## N(CH3)2 elimination from Al(N(CH3)2)3* to Al(N(CH3)2)2* + N(CH3)2* on Al/Sc-terminated Al3Sc(111) with an I precoverage of 5.4 per nm², cell cross-section 2.03 nm^2
rev-vdW-DF2 results
remark: this method missed its lab check on clean surfaces' barriers; any barrier to entering the layer is left out
energy of the transition state relative to the gas-phase reactant: 0.20 eV

## Si3H8* → SiH3SiH2SiH2* + H* on tetragonal MoSi2(112), Si-terminated, 9.7 CO nm⁻² precoverage, cell cross-section 1.24 nm^2
RPBE//rev-vdW-DF2 results
remark: the layer has a lower arrangement that the search missed; the surface itself rearranges; counts from the reactant's rearranged layer; the top may be too high, as its layer is in a higher form than the reactant's; may include a further rebuilding of the surface; any barrier to entering the layer is left out; the top lies below the separated reactants or products
energy of the transition state relative to the gas-phase reactant: 2.06 eV